DFT results

AuLi3 [Pm-3m] by DFT (PBEsol) (remark: without LO-TO splitting) → ω_max(Γ) 419 cm^-1
NiLaGe3 [Fmm2] by DFT (r2SCAN) → mean density of states in a window of roughly ±0.4 eV centred on EF 0.254 states/eV per atom